## NaMnO2 [P-1], +0.5% uniaxial strain along [001]
PBE+U results
magnetization M: 0.00 μ_B/atom

## HgSbSe$_2$ [R-3m]
SevenNet-0 (machine-learned potential) results
enthalpy of formation: -0.13 eV atom⁻¹